Calculated properties

r2SCAN+rVV10 predicts that MnBr2 [P2/m] has a magnetic moment of 0.83 μB per atom.
DFT-r2SCAN gives CsMo2F7 [#123] a magnetic moment of 0.00 μB per atom.